wurtzite AlN, substitutional zirconium on the aluminum site, charge -1, spin 1, about C3v symmetry, nucleus: N with 3 Al at 1.85 Å and 1 Zr at 2.34 Å, 2.34 Å from the atom with the most spin
functional: DD-PBE0 on HSE06 geometries
¹⁴N Fermi contact hyperfine constant: -2.09 MHz
¹⁴N dipolar HFCC A_dip (A∥ = A_iso + 2A_dip): -0.53 MHz
¹⁴N nuclear quadrupole coupling constant: -0.07 MHz
site spin magnetisation (Voronoi-cell integration): 0.066 electrons

α-GaN, substitutional cadmium on the gallium site neighboring substitutional sulfur on the nitrogen site, charge +1, spin 1/2, about C1 symmetry, nucleus: N with 3 Ga at 1.90 to 1.92 Å and 1 Cd at 2.10 Å, 3.63 Å from the atom with the most spin
functional: PBEsol on HSE06 geometries
¹⁴N Fermi contact hyperfine constant: 1.65 MHz
¹⁴N dipolar HFCC A_dip (A∥ = A_iso + 2A_dip): 3.41 MHz
¹⁴N nuclear quadrupole coupling constant: -0.85 MHz
site spin magnetisation (Voronoi-cell integration): 0.067 electrons